Computed values

1. F12 In1 Sc1 Y2 (space group I-42m): DFT-PBEsol average electron effective mass 0.96 m₀
2. Bi1 Li1 Na1 O6 V1 (space group R3): AM05 (remark: doubtful) average electron effective mass 0.68 m₀
3. NaBiZrTiO6 (space group Cm): DFT-PBEsol (remark: doubtful) average electron effective mass 2.33 m₀
4. t-hafnium dioxide: DFT-PBE average electron effective mass 0.86 m₀